DFT results

Na2SrSnO4 in P-6m2 (+0.8% uniaxial strain along [0001]) was studied in PET-MAD-S 1.6+D3(BJ) (machine-learned potential), where its mean atomic volume equals 16 Å3/atom.

ScInN2 in R-3m (-1.5% uniaxial strain along [0001]) was studied in GW (G0W0@PBE), where its calculated Eg equals 2.8 eV.